DFT results

Q: What does optB88-vdW give for a substitutional H impurity at the O site (5-fold site) in RbNa$_{2}$BO$_{3}$ (Pmmn, No. 59) (16.7% H) (remark: doubtful)?
A: The total spin magnetic moment of the cell is 0.100 μ_B and the maximum local spin moment is 0.022 μ_B.